Calculated properties

1. Pt4 S1 Se3 (space group #2): DFT (PBEsol) volume 19 Å³/atom